DFT results

crystal & space group & theory & remark & result \\
\hline
C10H22I2N10NiS2 & P-1, No. 2 & r2SCAN+rVV10 shifted to the HSE06 gap & - & RI (long-wavelength limit) 1.75; optical dielectric constant 3.06; refractive index n (λ = 589 nm) 1.78; long-wavelength birefringence 0.109; birefringence Δn at 589 nm 0.115; Abbe no. 36 \\
K2Tl3InBr6 & C2/m, No. 12 & r2SCAN+rVV10 shifted to the HSE06 gap & - & RI (long-wavelength limit) 2.04; optical dielectric constant 4.17; refractive index n (λ = 589 nm) 2.16; long-wavelength birefringence 0.009; birefringence Δn at 589 nm 0.018; Abbe no. 10 \\
Ca4NiO6 & R-3c, No. 167 & r2SCAN+U shifted to the HSE06 gap & - & RI (long-wavelength limit) 2.19; optical dielectric constant 4.82; refractive index n (λ = 589 nm) 2.36; long-wavelength birefringence 0.026; birefringence Δn at 589 nm 0.039; Abbe no. 7.4 \\
Li3Mg2AuO6 & C2/m, No. 12 & r2SCAN shifted to the HSE06 gap & - & RI (long-wavelength limit) 2.15; optical dielectric constant 4.62; refractive index n (λ = 589 nm) 2.25; long-wavelength birefringence 0.101; birefringence Δn at 589 nm 0.123; Abbe no. 15 \\
Ra2BiAmO6 & C2/m, No. 12 & r2SCAN shifted to the HSE06 gap & - & RI (long-wavelength limit) 2.87; optical dielectric constant 8.25; refractive index n (λ = 589 nm) 3.38; long-wavelength birefringence 0.178; birefringence Δn at 589 nm 2.046; lowest photon energy with direct absorption coefficient α_dir ≥ 1 μm⁻¹ 1.48 eV \\
InGaThCl6 & P-31c, No. 163 & r2SCAN+rVV10 shifted to the HSE06 gap & - & RI (long-wavelength limit) 1.87; optical dielectric constant 3.48; refractive index n (λ = 589 nm) 1.92; long-wavelength birefringence 0.059; birefringence Δn at 589 nm 0.064; Abbe no. 23 \\
Li3BiBr6 & C2, No. 5 & r2SCAN shifted to the HSE06 gap + SOC & - & RI (long-wavelength limit) 2.12; optical dielectric constant 4.48; refractive index n (λ = 589 nm) 2.25; long-wavelength birefringence 0.053; birefringence Δn at 589 nm 0.064; Abbe no. 9.2 \\
MgCoTeO6 & P-31c & r2SCAN+U shifted to the HSE06 gap & - & RI (long-wavelength limit) 2.24; optical dielectric constant 5.01; refractive index n (λ = 589 nm) 2.41; long-wavelength birefringence 0.248; birefringence Δn at 589 nm 0.314; lowest photon energy with direct absorption coefficient α_dir ≥ 1 μm⁻¹ 2.68 eV \\
Rb2FeSe2 & Ibam, No. 72 & r2SCAN+rVV10 shifted to the HSE06 gap & - & RI (long-wavelength limit) 2.06; optical dielectric constant 4.26; refractive index n (λ = 589 nm) 2.23; long-wavelength birefringence 0.341; birefringence Δn at 589 nm 0.602; lowest photon energy with direct absorption coefficient α_dir ≥ 1 μm⁻¹ 2.89 eV \\
Ca2HfO4 & Pbca, No. 61 & r2SCAN shifted to the HSE06 gap & - & RI (long-wavelength limit) 1.88; optical dielectric constant 3.54; refractive index n (λ = 589 nm) 1.91; long-wavelength birefringence 0.020; birefringence Δn at 589 nm 0.021; Abbe no. 44 \\
LiYb2OsO6 & P21/c, No. 14 & r2SCAN shifted to the HSE06 gap & - & RI (long-wavelength limit) 2.50; optical dielectric constant 6.26; refractive index n (λ = 589 nm) 2.93; long-wavelength birefringence 0.569; birefringence Δn at 589 nm 1.124; lowest photon energy with direct absorption coefficient α_dir ≥ 1 μm⁻¹ 2.61 eV \\
NaCeScCl6 & C2/c, No. 15 & r2SCAN+U shifted to the HSE06 gap & - & RI (long-wavelength limit) 1.89; optical dielectric constant 3.59; refractive index n (λ = 589 nm) 1.74; long-wavelength birefringence 0.444; birefringence Δn at 589 nm 0.083; lowest photon energy with direct absorption coefficient α_dir ≥ 1 μm⁻¹ 1.50 eV \\
PbPtO2 & Imma, No. 74 & r2SCAN shifted to the HSE06 gap & - & RI (long-wavelength limit) 2.97; optical dielectric constant 8.85; refractive index n (λ = 589 nm) 3.26; long-wavelength birefringence 0.132; birefringence Δn at 589 nm 0.525; lowest photon energy with direct absorption coefficient α_dir ≥ 1 μm⁻¹ 0.93 eV \\
Sr3USc2P6 & C2/m & r2SCAN shifted to the HSE06 gap & - & RI (long-wavelength limit) 3.39; optical dielectric constant 11.5; refractive index n (λ = 589 nm) 3.98; long-wavelength birefringence 0.315; birefringence Δn at 589 nm 0.542; lowest photon energy with direct absorption coefficient α_dir ≥ 1 μm⁻¹ 1.46 eV \\
quadruple perovskite HoCu3Fe4O12 & - & r2SCAN+U shifted to the HSE06 gap & 4f levels left out & RI (long-wavelength limit) 2.84; optical dielectric constant 8.07; refractive index n (λ = 589 nm) 4.12; lowest photon energy with direct absorption coefficient α_dir ≥ 1 μm⁻¹ 2.05 eV; calculated absorption onset relative to the band gap 0.00 eV; lowest photon energy with direct absorption coefficient α_dir ≥ 10 μm⁻¹ 2.18 eV \\
CaMn5Cl12 & C2/m, No. 12 & r2SCAN+U+rVV10 shifted to the HSE06 gap & - & RI (long-wavelength limit) 1.79; optical dielectric constant 3.22; refractive index n (λ = 589 nm) 1.82; long-wavelength birefringence 0.045; birefringence Δn at 589 nm 0.048; Abbe no. 41 \\